In6SbAs2P3 (P31m), (10-10) surface, 19.5 Å film; revPBE+D3(BJ); electron affinity (EA): 4.01 eV
ordered PdSe₁.₅S₀.₅ (Pc, monoclinic), As_Se center (site 2 of 3), As doping level: 16.7%; rev-vdW-DF2 (remark: doubtful); relative change in volume per atom: -7.559 %
Si₃GeSn₂ (Imm2, orthorhombic); MACE-MPA-0 (machine-learned potential); Debye temperature derived from elastic moduli: 282.8 K
SnSi4C5 (R3m), neutral Li interstitial, 30-atom cell; HSE06 hybrid DFT (remark: doubtful); computed max. energy gap near EF: 0.940 eV; total magnetic moment per cell: 1 Bohr magnetons
LaNiZnSi(100) slab (Cmmm, orthorhombic), 8.3 Å thin film; r2SCAN meta-GGA; N(E) within ~0.2 eV of EF: 0.550 states/eV per atom
ordered InSb₀.₂₅P₀.₇₅ (P4̄3m, cubic); DFT (PBEsol); InP–InSb mixing energy (F4̄3m endmembers as reference): 41.50 meV per atom
bcc Fe (Im-3m), (001) surface, 4.3 Å film; DFT (PBE); work function Φ: 3.82 eV; vs expt.: work function 4.68 eV (bcc, single crystal, (001) face)
ordered W₀.₅Mo₀.₅O₃ (P4cc, tetragonal), Ta_Mo center, substituted fraction x = 1/4; DFT (PBEsol) (remark: doubtful: the cells may differ in a second way, such as a distortion that only some of them made, so their differences needn't come from the stated change); energy of substitution: -1.18 eV
Hf₃VSe₈ (C2/m, monoclinic), sheet, number of layers: 1; PBE+rVV10L (remark: doubtful: it includes the strain energy of another functional's geometry); formation enthalpy: -1.05 eV atom⁻¹
zero-dimensional perovskite Cs₄PbBr₆; DFT (PBE); direction-averaged optical dielectric constant: 2.973; directionally averaged long-wavelength refractive index: 1.724; birefringence (ne − no): 0.014
PdIr₃Co₆ (Pm, monoclinic); SevenNet-0 (machine-learned potential); formation enthalpy: 0.09 eV atom⁻¹
ordered In₀.₂₅Ga₀.₇₅Se (P3m1, trigonal); PBEsol+D3; computed max. energy gap near EF: 0.585 eV; computed E_gap (HOMO-LUMO): 0.585 eV
SiO₂(100) slab (Pna2₁, orthorhombic), 10.2 Å thin film; DFT (PBEsol); ionization energy: 6.92 eV; vs expt.: SiO2 (amorphous): ionisation energy 9.4 eV
Ni2B (I4/mcm), (100) surface, 7.5 Å film; DFT-LDA (remark: doubtful: it includes the strain energy of another functional's geometry); specific surface energy: 3.27 J/m²
CrAsS4, sheet; LAK (remark: not the ground state); electron affinity (EA): 5.41 eV
MoSiC2 (P3m1); DFT-LDA; N(E) within ~0.4 eV of EF: 0.391 states/eV per atom
AlB2-type HfB₂; SCAN; N(E) within ~0.4 eV of EF: 0.080 states/eV per atom
atokite (Pd₃Sn), (111) surface, 13.8 Å thin film; CHGNet 0.3.0 (machine-learned potential); specific surface energy: 0.64 J/m²
zinc-blende SiC(110) slab, 7.8 Å slab, dangling bonds saturated with H; optB88-vdW; electron affinity (EA): 3.04 eV
WGeSi (Cm, monoclinic); AM05; N(E) within ~0.4 eV of EF: 0.185 states/eV per atom
B1 HfN(110) slab, 8.0 Å thin film; DFT (PBEsol); specific surface energy: 3.08 J/m²
ordered PtSe₀.₂₅S₁.₇₅ (P3m1, trigonal), sheet, 2L; DFT-LDA (remark: doubtful); electron affinity (EA): 5.20 eV
ordered AlSb₀.₅As₀.₅ (P4̄m2, tetragonal), v_Sb (q = 0) center, 32-atom supercell, elemental reference states; DFT (PBEsol) (remark: doubtful: it includes the strain energy of another functional's geometry); energy of formation: 3.25 eV
HfC (P6₃/mmc, hexagonal), Al_Hf center, substituted fraction x = 1/16; DFT (PBE); energy of substitution: 2.86 eV